1. Ca3PbH2 [Cmcm]: r²SCAN electron mass (along c) 0.15 m_e, electron mass (along b) 0.64 m_e, electron mass (along a) 0.72 m_e
2. KEuW2O8 [C2/c]: r²SCAN electron mass (normal to the bc plane) 20 m_e
3. SrPb4Se5 [Immm]: r²SCAN+rVV10 electron mass (along a) 0.25 m_e, electron mass (along b) 0.27 m_e, electron mass (along c) 1.1 m_e
4. Cs2KAlSb2 [Ibam]: r²SCAN+rVV10 electron mass (along c) 0.30 m_e, electron mass (along a) 0.68 m_e, electron mass (along b) 0.68 m_e
5. NaIBr [C2/m]: r²SCAN+rVV10 electron mass (at 12° from [10−1]) 0.36 m_e, electron mass (along b) 3.1 m_e, electron mass (at 22° from the normal to the ab plane) 6.3 m_e
6. Na3Mn3GeO8 [C2/m]: r²SCAN+U electron mass (along b) 0.91 m_e, electron mass (at 8° from c) 2.7 m_e, electron mass (at 8° from the normal to the bc plane) 12 m_e
7. BaSi2P2 [P42mc]: r²SCAN electron mass (in the ab plane) 0.43 m_e, electron mass (along c) 1.5 m_e
8. KAuUTe3 [Cmcm]: r²SCAN+rVV10 electron mass (along c) 1.4 m_e, electron mass (along a) 1.8 m_e, electron mass (along b) 17 m_e